DFT results

4H-silicon carbide in P63mc, Si vacancy paired with a N-on-C substitution (V_Si–N_C), hk configuration, C(h) and Si(k) sites, total magnetic moment 1 μ_B for q = -2 and 0 μ_B for q = -3
functional: HISS
remark: this method missed its lab check
ε(2-/3-) − Ev: 3.07 eV
Ec − ε(2-/3-): 0.61 eV

ordered AlSb0.125As0.875 in F-43m, Fe interstitial (Fe_i), alloy with ordered site occupancies
functional: DFT-HSE06
remark: a lower state may be missing; less sure for a partly filled d or f shell; a charge may not be stable; this method missed its lab check
ε(2+/+) − Ev: 0.06 eV
Ec − ε(2+/+): 1.60 eV

diamond cubic Si in Fd-3m, Au on Si's site next to N on Si's site, in its lowest form at each charge
functional: DFT-r2SCAN
remark: the spin is unsure
ε(0/-) − Ev: 0.54 eV
rate of change with pressure of ET − EV for the (0/-1) level: 0 meV/GPa
linear pressure coefficient of E_CBM − ε(0/-1): -17 meV/GPa

MgZnO2 in Pmc21, Re on Zn's site, an ordered alloy
functional: r²SCAN with HSE06 band edges
remark: spin-orbit coupling matters here, and is left out; less sure for a partly filled d or f shell; an unsure finite-size correction; the host's gap may be too narrow
ε(3+/2+) − Ev: 2.09 eV
Ec − ε(3+/2+): 1.77 eV

zinc-blende indium phosphide, Au-on-In substitution (Au_In), ground-state structure at each charge state q
functional: DFT-HSE06
ε(-/2-) − Ev: 0.84 eV
rate of change with pressure of ET − EV for the (-1/-2) level: 13 meV/GPa
linear pressure coefficient of E_CBM − ε(-1/-2): 76 meV/GPa

MgO in Fm-3m, N on O's site next to N on O's site, in its lowest form at each charge
functional: DFT-r2SCAN
remark: not checked against measurements
ε(3+/2+) − Ev: 0.55 eV
rate of change with pressure of ET − EV for the (+3/+2) level: -47 meV/GPa
linear pressure coefficient of E_CBM − ε(+3/+2): 109 meV/GPa

2H-WSe2 in P63/mmc, Re on W's site, net spin 0 μB at charge +1 and 1 μB at charge 0
functional: HISS
remark: probably too deep; this method missed its lab check
ε(+/0) − Ev: 1.00 eV
Ec − ε(+/0): 0.53 eV

zircon-type hafnium silicate, Mg-on-Si substitution (Mg_Si)
functional: DFT-HSE06
remark: the host's gap may be too narrow
ε(2+/+) − Ev: 1.04 eV
Ec − ε(2+/+): 6.21 eV
ε(+/2-) − Ev: 1.70 eV
Ec − ε(+/2-): 5.54 eV

Aurivillius-phase SrBi2Ta2O9 in Cmc21, Ir on Sr's site
functional: r²SCAN with HSE06 band edges
remark: spin-orbit coupling matters here, and is left out; less sure for a partly filled d or f shell; the host's gap is unsure
ε(3+/2+) − Ev: 1.10 eV
Ec − ε(3+/2+): 2.67 eV
ε(2+/+) − Ev: 1.63 eV
Ec − ε(2+/+): 2.13 eV
ε(+/-) − Ev: 2.57 eV
Ec − ε(+/-): 1.19 eV

cubic diamond (carbon), Cr on a lattice site (Cr_C), total magnetic moment 2 μB for q = 0 and 1 μB for q = -1
functional: HISS
remark: this method missed its lab check
ε(0/-) − Ev: 4.44 eV
Ec − ε(0/-): 1.58 eV

beta-Ga2O3 in C2/m, Fe on Ga's site next to Zn on Ga's site, in its lowest form at each charge
functional: DD-r²SCAN
remark: not checked against measurements
ε(0/-) − Ev: 1.65 eV
rate of change with pressure of ET − EV for the (0/-1) level: 19 meV/GPa
linear pressure coefficient of E_CBM − ε(0/-1): 26 meV/GPa

zinc-blende boron phosphide, Sr-on-B substitution (Sr_B)
functional: r²SCAN with HSE06 band edges
remark: not converged with the cell's size; this method missed its lab check
ε(+/0) − Ev: 0.51 eV
Ec − ε(+/0): 1.45 eV
ε(0/-) − Ev: 1.18 eV
Ec − ε(0/-): 0.79 eV

cubic Y2O3 in Ia-3, Zr on Y's site, on the Y site with 6 O neighbours at a mean 2.28 Å, net spin 1 μB at charge 0 and 0 μB at charge -1, in a metastable form at charge 0
functional: DFT-HSE06
ε(0/-) − Ev: 5.25 eV
Ec − ε(0/-): 0.41 eV

NH3 at an sulfur site in freestanding monolayer 2H-WS2
functional: rev-vdW-DF2
remark: the same atoms are lower as another defect; such values missed their lab check
ε(+/0) − Ev: 0.01 eV
Ec − ε(+/0): 1.85 eV
CTL (+1/0) w.r.t. vacuum: -5.92 eV
ε(0/-) − Ev: 1.79 eV
Ec − ε(0/-): 0.07 eV
CTL (0/-1) w.r.t. vacuum: -4.14 eV

cubic indium oxide, H interstitial paired with a Zn-on-In substitution (H_i–Zn_In), ground-state structure at each charge state q
functional: HSEsol
remark: not checked against measurements
ε(+/0) − Ev: 0.32 eV
rate of change with pressure of ET − EV for the (+1/0) level: -11 meV/GPa
linear pressure coefficient of E_CBM − ε(+1/0): 46 meV/GPa

Al7BN8 in Cm, Li on Al's site, an ordered alloy, on the 4b site with 4 N neighbours at a mean 1.90 Å
functional: DD-RSH-CAM
remark: a charge may not be stable
ε(2+/+) − Ev: 1.37 eV
Ec − ε(2+/+): 4.53 eV

rhombohedral LaAlO3 in R-3c, Pd on Al's site
functional: DD-RSH-CAM
remark: less sure for a partly filled d or f shell; r2SCAN misplaces the host's 4f levels; the host's gap may be too wide
ε(-/3-) − Ev: 5.19 eV
Ec − ε(-/3-): 1.23 eV

ordered Sc0.125Al0.875N in Cm, Sr-on-Al substitution (Sr_Al), ordered alloy, Wyckoff position 2a, coordinated by 4 N at an average distance of 1.91 Å
functional: DD-RSH-CAM
remark: this method missed its lab check
ε(0/-) − Ev: 1.90 eV
Ec − ε(0/-): 4.10 eV

HfO2 in P42/nmc, Cd on Hf's site
functional: DFT-HSE06
remark: the host's gap may be too narrow
ε(0/2-) − Ev: 1.57 eV
Ec − ε(0/2-): 4.77 eV

ordered Hf0.5Zr0.5O2 in Pc, H interstitial paired with an Al-on-Zr substitution (H_i–Al_Zr), total magnetic moment 1 μB for q = +1 and 0 μB for q = 0
functional: DFT-r2SCAN
remark: the same atoms are lower as another defect; one charge would lose its carrier to a band; the host itself traps this carrier about as well; this method missed its lab check
ε(+/0) − Ev: -0.14 eV
Ec − ε(+/0): 4.61 eV

rutile titanium dioxide, Ni-on-Ti substitution (Ni_Ti), total magnetic moment 1 μB for q = -1 and 2 μB for q = -2
functional: DD-r²SCAN
remark: depends on the cell's size
ε(-/2-) − Ev: 0.84 eV
Ec − ε(-/2-): 2.63 eV

ordered Ga0.25Al0.75P in P-43m, W-on-Al substitution (W_Al), alloy with ordered site occupancies
functional: DD-RSH-CAM
remark: spin-orbit coupling matters here, and is left out; less sure for a partly filled d or f shell; a charge may not be stable
ε(2+/+) − Ev: 0.03 eV
Ec − ε(2+/+): 2.43 eV

Si2CN4 in Aea2, Mg on C's site
functional: DFT-HSE06
remark: a charge may not be stable; the carriers may be the host's own; the host's gap may be too narrow
ε(4+/3+) − Ev: 0.20 eV
Ec − ε(4+/3+): 5.58 eV

wurtzite AlN in P63mc, Ti on Al's site next to interstitial H, net spin 0 μB at charge +2 and 1 μB at charge +1, in a metastable form at charge +2
functional: DD-r²SCAN
remark: one charge is never the lowest (negative U); the pair isn't bound at some charges
ε(2+/+) − Ev: 2.87 eV
Ec − ε(2+/+): 3.77 eV